First-principles data

Q: What does PBE0-D3(BJ)//ωB97X-D3(BJ) give for gaseous RhO3⁺ (triplet, cation of: rhodium trioxide) (remark: the singlet is spin-contaminated, so the true gap may differ much; a ground state's spin is unsure)?
A: The S–T gap E_singlet − E_triplet (without ZPVE) is 0.11 eV.

Q: What does PBEsol ΔSCF on r2SCAN+rVV10 geometries give for a surface Si atom (bonded to 3 O, and to O of the adsorbate; 1.3 Å below the adsorbate-free surface's top heavy atom) beside reacted butanal (inserted into a surface Si-O bond) on amorphous SiO2 bearing 4.1 OH groups per square nanometer (θ = 0.69 nm⁻²) (remark: its lab check passed, but had no case like this; one small patch, and a learned potential made the glass; the surface is metastable, as it has a lower form; other products may be lower)?
A: The E_B(Si 2p3/2) (adsorbate-free surface E_vac = 0, calibrated to one experimental line) is 108.71 eV and the XPS chemical shift of Si 2p3/2 from the substrate component is 0.12 eV.

Q: What does scalar-relativistic r2SCAN give for a single gas-phase pair of neutral Zr and Sn atoms (lowest-energy state found, μ > 0 for Sn(δ+) polarity)?
A: The dipole moment μ at an interatomic distance of 1.3 Å is -5.76 D, the dipole moment μ at an interatomic distance of 1.4 Å is -5.28 D, the dipole moment μ at an interatomic distance of 1.5 Å is -2.61 D, the dipole moment μ at an interatomic distance of 1.6 Å is -2.51 D, the dipole moment μ at an interatomic distance of 1.8 Å is -1.94 D and the dipole moment μ at an interatomic distance of 2 Å is -2.79 D.

Q: What does r2SCAN give for an O atom (bonded to 3 In and 1 Ga; 3.46 Å from the defect) at an O vacancy holding two H (charge 0; as two H on metals; the missing O was bonded to 2 In and 2 Ga; nearest metals Ga at 2.1 Å, In at 2.1 Å, Ga at 2.2 Å, In at 2.5 Å and Ga at 3.3 Å) in a-In-Ga-O (cation ratio In:Ga = 3:1) (remark: such values missed their lab check; a learned potential made the glass)?
A: The C_Q(¹⁷O) is 1.09 MHz and the EFG asymmetry parameter η is 0.85.

Task: estimate the a collision-limit estimate on PBE0-D3(BJ) result for the gas-phase reaction ReCp(CO)2(NMe3) → ReCp(CO)(NMe3) + CO (remark: not checked against measurements).
Answer: maximum possible log10 k∞ at 200 °C, k∞ in s⁻¹ -13.2, maximum possible log10 k∞ at 300 °C, k∞ in s⁻¹ -7.6 and maximum possible log10 k∞ at 400 °C, k∞ in s⁻¹ -3.7

Q: What does HSE06 on r2SCAN geometries give for an O atom (neighbours Ga at 1.84 Å (which has 4 O), Zn at 1.86 Å (3 O), Zn at 1.95 Å (4 O); 3.68 Å from the defect) at an O vacancy holding one H (charge 0; as H on metal; the missing O was bonded to 1 In, 1 Ga and 2 Zn; nearest metals Ga at 1.8 Å, Zn at 2.3 Å, In at 2.5 Å, Zn at 2.5 Å and Ga at 3.4 Å) in amorphous oxide with a metal composition of In:Ga:Zn = 1:1:2 (remark: a learned potential made the glass; this form is never the stable one in HSE06)?
A: The site-projected s spin magnetisation (PAW sphere) is 0.005 electrons and the l = 1 projected spin population in the atom's PAW augmentation sphere is 0.068 electrons.

Q: What does r2SCAN give for an In atom (bonded to 6 O; 3.94 Å from the defect) at an O vacancy (charge 0; the missing O was bonded to 4 In; nearest metals In at 1.8 Å, In at 2.0 Å, In at 2.6 Å, In at 3.0 Å and In at 3.7 Å) in In2O3 with an amorphous structure (remark: such values missed their lab check, which had only other elements; a learned potential made the glass; it may ionize in a larger cell)?
A: The ¹¹⁵In quadrupole coupling C_Q (eQV_zz/h) is -174 MHz and the EFG asymmetry parameter η is 0.45.

Task: estimate the r2SCAN on HSE06 geometries result for the C_N defect in Si2N2O (No. 36) (charge 0, spin 1/2, about C1 symmetry, nucleus: O with 2 Si at 1.62 to 1.63 Å, 2.82 Å from the atom with the most spin).
Answer: ¹⁷O quadrupolar coupling constant C_Q -4.91 MHz and N↑ − N↓ in the atom's Voronoi cell 0.022 electrons